Calculated properties

Formula  Space group  System  Functional  Remark  Result
gas-phase ion-pair formation e⁻ + Mg(iPr-amd)2 → Mg(iPr-amd)⁺ + iPr-amd⁻ + e⁻  -  iPr-amd: N,N'-diisopropylacetamidinato  B2GP-PLYP-D3(BJ)//ωB97X-D3(BJ)  not checked against measurements  thermochemical threshold energy at 0 K 8.40 eV
amorphous form of InGaZnO4  -  In atom (with a share of the trapped electrons; neighbours O at 2.10, 2.18 and 2.29 Å; nearest metal Ga at 2.64 Å; 1.36 Å from the defect) at an O vacancy (charge 0; the missing O was bonded to 1 In, 1 Ga and 1 Zn; nearest metals In at 1.4 Å, Ga at 1.6 Å, Zn at 2.3 Å, Zn at 2.8 Å and Zn at 3.0 Å)  LAK on r2SCAN geometries  such values missed their lab check, which had only other elements; a learned potential made the glass  quadrupole coupling C_Q of ¹¹⁵In 321 MHz; field-gradient asymmetry η 0.87
aqueous cleavage of the Hf-O bond of Hf(OH)3-OTi(OH)3 (a cluster model of doped or mixed HfO2) by HF  -  3 further explicit waters, etchant at 1 mol/L, a path on which the metal first binds the new group  LC-ωPBE-D3(BJ)/SMD//B3LYP-D4  this method missed its lab check; includes the metal's uptake of water; the metal may hold too few waters; forms with a further bridge, which can be much lower, were left out  Gibbs energy of the reactant complex relative to the separated reactants (25 °C) -58.5 kJ/mol; Gibbs energy of the first transition state relative to the separated reactants (Hf-F forms, 25 °C) -21.9 kJ/mol; Gibbs energy of the first intermediate relative to the separated reactants (with the bond whole and a new group other than water on the metal, 25 °C) -94.7 kJ/mol; Gibbs energy of the second transition state relative to the separated reactants (H transfer, 25 °C) -49.9 kJ/mol; Gibbs energy of the second intermediate relative to the separated reactants (with the bond whole and a new group other than water on the metal, 25 °C) -74.8 kJ/mol; Gibbs energy of the third transition state relative to the separated reactants (Hf-O breaks, 25 °C) -25.1 kJ/mol
H2S adsorbed on α-cristobalite SiO2(101) with 4.9 F per nm²  -  coverage 0.61 per nm², intact  r2SCAN+rVV10  -  net Bader charge on the adsorbate 0.03 e; vacuum level shift on adsorption -0.03 eV
transition state for the gas-phase ligand-exchange reaction Co(CH2CHCH2)(CO)3 + SiH2Cl2 → CoH(CO)3 + SiHCl2CH2CHCH2  -  singlet path  ωB97X-D3(BJ)  -  Co-C distance (breaking bond) 2.19 Å; Co-C Mayer bond order (breaking bond) 0.40; Si-H distance (breaking bond) 2.65 Å; Si-H Mayer bond order (breaking bond) 0.03; Co-H distance (forming bond) 1.46 Å; Co-H Mayer bond order (forming bond) 0.76
pristine iridium (111) substrate  -  surface Ir atom (bonded to 9 Ir, and to Sn of the adsorbate; 0.1 Å above the adsorbate-free surface's top heavy atom) beside reacted SnCl4 (split into Cl3Sn (on Ir) and Cl (on Ir)), coverage 0.98 per nm²  r2SCAN+rVV10  other products may be lower  shortest bond length Ir-Ir 2.69 Å; longest bond length Ir-Ir 2.78 Å; bond length Ir-Sn (to the adsorbate) 2.64 Å
non-crystalline Ga-Zn oxide of metal composition Ga:Zn = 1:2  -  Zn atom (bonded to 3 O; to 4 O without the defect; 1.63 Å from the defect) at an O vacancy holding one H (charge -1; as H on metal; the missing O was bonded to 4 Zn; nearest metals Zn at 1.6 Å, Zn at 1.8 Å, Zn at 1.9 Å, Zn at 2.1 Å and Zn at 2.9 Å)  DFT-r2SCAN  not checked against measurements; a learned potential made the glass; it may ionize in a larger cell; metals trap two of the electrons, and in HSE06 such forms are almost never as stable as charge +1; without the cell's charged background, about 0.2 eV higher per unit of positive charge; with the core hole its sign may differ  initial-state Zn 1s binding-energy shift (relative to its element's mean in the defect-free film) 0.32 eV; initial-state Zn 1s binding-energy shift (relative to the same atom without the defect) 0.46 eV
antiperovskite La3InC  -  r2SCAN structure  LAK  -  mean Fermi velocity 2.94 ×10⁵ m/s
isolated Au adatom on H-covered Si(111) (H bound 1:1 to the top-layer Si atoms)  -  -  DFT-PBEsol  the same calculation in r2SCAN+rVV10 missed its lab check on metal adatoms; it has partly or wholly broken a bond of the surface  adsorption energy from the free atom (negative if bound) -1.764 eV
ordered Ga0.125Al0.875N  #8  Mo(Ga), an ordered alloy  DFT-HSE06  less sure for a partly filled d or f shell; the host's gap may be too narrow  transition level above valence band (0/-1) 4.19 eV; transition level below conduction band (0/-1) 1.03 eV
Si2N2O  Cmc21  O on N's site next to a vacancy of N, charge 0  DFT-r2SCAN  the vacancy's electrons may be shared out unevenly  Bader charge of N (one atom 2.4 Å from the defect's centre) -2.31 e; Bader charge of O (one atom 2.7 Å from the defect's centre) -1.64 e; Bader charge of Si (one atom 3.0 Å from the defect's centre) 3.16 e; Bader charge of Si (one atom 3.4 Å from the defect's centre) 2.12 e; Bader charge of O (one atom 3.4 Å from the defect's centre) -1.64 e; Bader charge of Si (one atom 3.5 Å from the defect's centre) 3.12 e
gas-phase dissociative ionization e⁻ + Rh(acac)(cod) → Rh(acac) + cod⁺ + 2 e⁻  -  acac: acetylacetonato, cod: 1,5-cyclooctadiene  ωB97M-V//ωB97X-D3(BJ)  not checked against measurements; a ground state's spin is unsure; spin-contaminated  thermochemical threshold energy at 0 K 12.10 eV
the aqueous cleavage of the Si-Si bond of Si(OH)3-SiH3 (a cluster model of silicon) by F⁻  -  2 further explicit waters, etchant at 1 mol/L, associative path  r2SCAN-D4/SMD//B3LYP-D4  this method missed its lab check; B3LYP-D4 and ωB97M-V disagree, so the saddle may be misplaced  Gibbs energy barrier at 25 °C (largest rise from the reactants or any minimum reached first) 42.6 kJ/mol; log10 of the Eyring rate per bond in s⁻¹ (25 °C, 1 mol/L of etchant) 5.3
monoclinic gallium oxide  -  O(i), charge -1, spin 1/2, about Ci symmetry, nucleus: Ga with 4 O at 1.81 to 1.86 Å, 6.06 Å from the atom with the most spin, mean of 2 alike  DD-PBE0 on HSE06 geometries  this charge is never the stable one; the isotropic part lacks core polarization  isotropic ⁶⁹Ga hyperfine coupling a 4.27 MHz; axial ⁶⁹Ga hyperfine coupling b (A∥ = a + 2b) 0.51 MHz
bare Ru(0001)  -  ordered monolayer of the phosphonic acid C11H25O3P (R-PO(OH)2 → RPO3H* + ½ H2, R = undecyl), 4.54 molecules per nm², 2 per cell  rev-vdW-DF2  this kind of calculation missed its lab check  monolayer thickness (from the uncoated surface's top atom to the molecules', not counting H) 14.3 Å
reaction of Si(NH2)F2-NHSiH3 (SiN cluster model) with liquid water to break the Si-N bond  -  3 further explicit waters, in pure water, associative path  ωB97M-V/SMD//B3LYP-D4  this method missed its lab check; probably overstates the barrier, as another protonated group would leave first; another path, with a much lower barrier, may be taken instead; ωB97M-V's Si-N barriers are far below those from measured etch rates  Gibbs energy barrier at 25 °C (largest rise from the reactants or any minimum reached first) 60.3 kJ/mol; log10 of the Eyring rate per bond in s⁻¹ (25 °C, in pure water) 2.2
one cesium atom on an unsupported, defect-free monolayer of GaS  -  -  rev-vdW-DF2 on r2SCAN+rVV10 geometries  the same calculation in r2SCAN+rVV10 missed its lab check  binding energy (at its deepest site, against the free atom, positive if bound) 1.35 eV; energy relative to the free atom (at the transition state for passing through) 3.92 eV
bare Si(001)-2×1 surface  -  reaction SiH2Cl2(g) → SiHCl2* + H* (dissociative adsorption; SiHCl2 goes to the C atom and H to the Si atom) at the two atoms of one dimer (bare Si and bare C), 2.36 nm² cell  HSE06-D3(BJ)//r2SCAN+rVV10  not checked against measurements  adsorption energy before reaction (negative if bound) -0.70 eV; reaction energy (from the separated reactants to the product) -2.85 eV
decomposition of chemisorbed or physisorbed Ti(NH2)F4 to surface-bound Ti(NH2)F3 and F on N/Ti-terminated TiN(100)  -  -  harmonic transition-state theory on r2SCAN+rVV10//rev-vdW-DF2  the same calculation in rev-vdW-DF2 missed its lab check on barriers  log10 of the forward rate constant in s⁻¹ (200 °C) -2.8; log10 of the forward rate constant in s⁻¹ (300 °C) 0.0; log10 of the forward rate constant in s⁻¹ (400 °C) 1.9; log10 of the backward rate constant in s⁻¹ (300 °C, per site at unit coverages) -0.5
amorphous HfF4  -  ligand transfer F* + HCl → Cl* + HF, which hands Cl to a top Hf atom (originally bonded to 6 F), 1.39 nm² cell  transition-state theory on r2SCAN+rVV10  this method missed its lab check on barriers; one site of one small amorphous model; the products lie above the transition state  log10 of the rate of crossing the barrier in s⁻¹ (from the gas at 1 Torr, per free site, 250 °C) 4.7; log10 of the rate of crossing the barrier in s⁻¹ (from the gas at 1 Torr, per free site, 350 °C) 4.3; log10 of the rate constant of crossing the barrier in s⁻¹ (from the adsorbed state, 150 °C) 9.6; log10 of the rate constant of crossing the barrier in s⁻¹ (from the adsorbed state, 250 °C) 10.2; log10 of the rate constant of crossing the barrier in s⁻¹ (from the adsorbed state, 350 °C) 10.6
aqueous cleavage of the Si-H bond of Si(SiH3)3-H (a cluster model of silicon) by acid hydrolysis with H3O⁺  -  3 further explicit waters, etchant at 1 mol/L, direct path with no adduct  ωB97M-V/SMD//B3LYP-D4  this method missed its lab check; probably too high, as the hydronium must stay beside the bond  Gibbs energy barrier at 25 °C (largest rise from the reactants or any minimum reached first) 137.2 kJ/mol; log10 of the Eyring rate per bond in s⁻¹ (25 °C, 1 mol/L of etchant) -11.2; log10 of the second-order Eyring rate constant per bond in L mol⁻¹ s⁻¹ (25 °C, dilute limit) -11.2
wurtzite Al0.67Sc0.33N with Lu on 16.7% of the cation sites  -  stress-free, one quasi-random Al24Sc16Lu8N48 cell  DFT (LDA)  -  longitudinal sound speed along c at open circuit 6.74 km/s
non-crystalline In-Zn oxide of metal composition In:Zn = 1:1  -  O atom (bonded to 2 In and 2 Zn; 2.81 Å from the defect) at an O vacancy (charge 0; the missing O was bonded to 1 In and 3 Zn; nearest metals In at 1.7 Å, Zn at 1.7 Å, Zn at 1.7 Å, Zn at 2.6 Å and Zn at 3.3 Å)  DFT-r2SCAN  not checked against measurements; a learned potential made the glass; with the core hole its sign may differ  initial-state O 1s binding-energy shift (relative to its element's mean in the defect-free film) 0.37 eV; initial-state O 1s binding-energy shift (relative to the same atom without the defect) 0.14 eV
MoOBr2 adsorbed on Si-terminated tetragonal MoSi2(112)  -  -  optB88-vdW//rev-vdW-DF2  the same calculation in rev-vdW-DF2 missed its lab check; some starts fell apart, so it may be short-lived  adsorption energy (negative if bound) -4.18 eV; formation energy (against Mo(s), HBr(g), H2O(g) and H2(g)) -3.55 eV